DFT results

Calculations on a Cr$_3$Mo electrode on amorphous ZrO$_2$ with r2SCAN (remark: a learned potential made the glass; this method failed a lab check: effective work function on HfO₂) yield an effective work function of 4.082 eV. Calculations on 1L-PtTe$_2$/1L-MoSe$_2$ with HSE06 with r²SCAN's spin-orbit shift yield a theoretical energy gap of MoSe$_2$ of 1.795 eV and a theoretical energy gap of PtTe$_2$ of 0.646 eV. Calculations on the I4$_1$md NbP (101)/F$\bar{4}$3m VFeSb (110) contact with r²SCAN+rVV10 with HSE06 band edges (remark: this method failed a lab check: a barrier's change between two metals on one substrate) yield an E$_c$ − E$_F$ at the interface of 0.58 eV and an E$_F$ − E$_v$ at the interface of 0.87 eV. With r²SCAN+rVV10 with HSE06 band edges, we obtain for F$\bar{4}$3m CuCl (100)/F$\bar{4}$3m ZnS (100), lattice match 2 (remark: this method missed its lab check) a valence band lineup (CuCl measured from ZnS) of 0.88 eV and a conduction band lineup (CuCl measured from ZnS) of -0.16 eV. With r2SCAN, we obtain for ZrAg in contact with AlN (10$\bar{1}$0) an interfacial energy per unit area (γ$_{int}$) of 1.80 J m⁻². Calculations on ZrN on GaSb(110) with r2SCAN yield an interfacial energy per unit area (γ$_{int}$) of 1.12 J m⁻². Calculations on Pm$\bar{3}$m ThTe (110) on a Pnma Nb$_2$C (011) substrate with r²SCAN+rVV10 yield a work of separation W$_{sep}$ of 2.16 J m⁻², a shortest nearest-neighbor distance across the interface of 2.48 Å and a work function of ThTe minus that of Nb$_2$C of -1.27 eV. Calculations on Sb(0001) on PbWO4(001) (scheelite structure) with r²SCAN+rVV10 with HSE06 band edges yield an E$_c$ − E$_F$ at the interface of 1.28 eV. Calculations on crystalline Cu3Pd on amorphous Al2O3 with 4.5 O/nm² between them with r²SCAN with HSE06 band edges (remark: a learned potential made the glass; doubtful) yield an E$_F$ − E$_v$ at the interface of 2.298 eV. With r²SCAN+rVV10, we obtain for Cu (111) in contact with Ca-terminated CaSnO$_3$ (010) (remark: this method failed a lab check: a work of adhesion's change between two substrates) a work of separation W$_{sep}$ of 0.90 J m⁻², a W$_{ad}$ (capped at 2γ_metal) of 0.90 J m⁻² and a contact angle of 121 degrees. With r²SCAN+rVV10 with HSE06 band edges, we obtain for I41/amd HfSiO4(101) on I-42m Cu2WS4(001) a valence band lineup (HfSiO$_4$ measured from Cu$_2$WS$_4$) of -0.66 eV and a conduction band lineup (HfSiO$_4$ measured from Cu$_2$WS$_4$) of 4.32 eV. With r2SCAN, we obtain for a crystalline MoNbC$_2$ electrode on amorphous HfO$_2$, with 2 interfacial O atoms per nm² (remark: a learned potential made the glass; this method failed its lab check) an effective work function of 5.145 eV. With r²SCAN+rVV10, we obtain for P$\bar{6}$m2 WC (10$\bar{1}$0) on a P2$_1$/c HfO$_2$ (11$\bar{1}$) substrate a shortest nearest-neighbor distance across the interface of 1.40 Å and an interface dipole of 0.16 eV. With r²SCAN+rVV10, we obtain for Pbcm TlF (100) on a Pca2$_1$ Bi$_2$MoO$_6$ (120) substrate a work of separation W$_{sep}$ of 0.28 J m⁻², a shortest nearest-neighbor distance across the interface of 2.81 Å and an interface dipole of -0.33 eV. With r2SCAN, we obtain for largely disordered ReTl on amorphous ZrO2 with 4.5 O/nm² between them (remark: a learned potential made the glass; this method failed its lab check) an effective work function of 4.530 eV. Calculations on YNi3 on In2AsP(110) with r²SCAN with HSE06 band edges (remark: this method failed its lab check) yield an E$_c$ − E$_F$ at the interface of -0.22 eV and an E$_F$ − E$_v$ at the interface of 0.97 eV. Calculations on the interface of MgS$_{0.9375}$Se$_{0.0625}$ with ZnSe$_{0.8125}$Te$_{0.1875}$ grown on ZnSe(001) with HSE06 + spin-orbit coupling yield a conduction band lineup (ZnSe$_{0.8125}$Te$_{0.1875}$ measured from MgS$_{0.9375}$Se$_{0.0625}$) of -0.453 eV, a valence band lineup (MgS$_{0.9375}$Se$_{0.0625}$ measured from ZnSe$_{0.8125}$Te$_{0.1875}$) of -1.889 eV, a theoretical energy gap of MgS$_{0.9375}$Se$_{0.0625}$ of 4.347 eV and a theoretical energy gap of ZnSe$_{0.8125}$Te$_{0.1875}$ of 2.005 eV. Calculations on a 4H-SiC channel with an amorphous Nd$_{0.7}$Al$_{0.3}$O$_{1.5}$ dielectric with r2SCAN (remark: a learned potential made the glass) yield an insulator density of 5.798 g/cm³ and a gate dielectric optical permittivity ε$_{opt}$ of 3.732. With r²SCAN with hybrid band edges, we obtain for a GaN channel with an amorphous Zr$_{0.9}$Ga$_{0.1}$O$_{1.95}$ dielectric (remark: a learned potential made the glass) a valence-edge offset (barrier for holes) of 1.063 eV. With r²SCAN+rVV10, we obtain for C2/m Ga$_4$GeO$_8$ (20$\bar{1}$) on a Fdd2 Sr$_3$As$_4$ (010) substrate a work of separation W$_{sep}$ of 1.13 J m⁻², a shortest nearest-neighbor distance across the interface of 2.47 Å and an interface dipole of 2.42 eV. Calculations on Fm$\bar{3}$m Rh$_2$P (100) on a F$\bar{4}$3m InP (100) substrate with r²SCAN+rVV10 yield a shortest nearest-neighbor distance across the interface of 2.21 Å. Calculations on ZrNi$_2$Si$_2$ in contact with AlGaN$_2$ (000$\bar{1}$) with r2SCAN yield an interfacial energy per unit area (γ$_{int}$) of 0.44 J m⁻². Calculations on Amm2 BaTiO$_3$ (100) on a C2/m BiSe$_2$ (100) substrate with r²SCAN+rVV10 yield a work of separation W$_{sep}$ of 0.80 J m⁻², a shortest nearest-neighbor distance across the interface of 2.26 Å and an interface dipole of -0.86 eV. Calculations on Cu3Se2 on ZnTe(001) with r2SCAN yield an interfacial energy per unit area (γ$_{int}$) of -0.07 J m⁻². Calculations on a crystalline ZrC electrode on amorphous Al$_2$O$_3$, with 4.5 interfacial O atoms per nm² with r²SCAN with HSE06 band edges (remark: a learned potential made the glass; doubtful) yield an E$_F$ − E$_v$ at the interface of 4.706 eV. Calculations on Cmcm ZrSi2(010) on C2/c Li3TaO4(001) with r²SCAN+rVV10 with HSE06 band edges (remark: this method failed a lab check: a barrier's change between two metals on one substrate) yield an E$_c$ − E$_F$ at the interface of 1.54 eV and an E$_F$ − E$_v$ at the interface of 4.62 eV. With HSE06 + spin-orbit coupling, we obtain for the interface of In$_{0.625}$Ga$_{0.375}$As$_{0.25}$P$_{0.75}$ with In$_{0.125}$Ga$_{0.875}$As grown on In$_{0.625}$Ga$_{0.375}$P(001) a conduction band lineup (In$_{0.125}$Ga$_{0.875}$As measured from In$_{0.625}$Ga$_{0.375}$As$_{0.25}$P$_{0.75}$) of -0.083 eV, a valence band lineup (In$_{0.625}$Ga$_{0.375}$As$_{0.25}$P$_{0.75}$ measured from In$_{0.125}$Ga$_{0.875}$As) of -0.289 eV, a theoretical energy gap of In$_{0.625}$Ga$_{0.375}$As$_{0.25}$P$_{0.75}$ of 1.400 eV and a theoretical energy gap of In$_{0.125}$Ga$_{0.875}$As of 1.028 eV. With r²SCAN+rVV10, we obtain for Cmce KO(010) on I4/mmm Ba3In2O6(001) a work of separation W$_{sep}$ of 0.69 J m⁻², a shortest nearest-neighbor distance across the interface of 2.43 Å and an interface dipole of -1.10 eV. Calculations on Pd(111) on PbF2(110) (fluorite structure) with r²SCAN+rVV10 with HSE06 band edges yield an E$_c$ − E$_F$ at the interface of 3.06 eV. Calculations on Fd$\bar{3}$m LaRh$_2$ (111) on a Cmc2$_1$ Si$_2$N$_2$O (110) substrate with r²SCAN+rVV10 (remark: this method failed a lab check: work of separation) yield a work of separation W$_{sep}$ of 2.96 J m⁻². Calculations on NiWO4(120)/LiCoO2(0001) with r²SCAN+rVV10 yield a work of separation W$_{sep}$ of 1.19 J m⁻², a shortest nearest-neighbor distance across the interface of 1.91 Å and an interface dipole of 2.89 eV. With r²SCAN with HSE06 band edges, we obtain for Er5Si3 on H-terminated diamond(110) (remark: this method failed its lab check; 4f levels left out) an E$_c$ − E$_F$ at the interface of 4.31 eV and an E$_F$ − E$_v$ at the interface of 0.99 eV.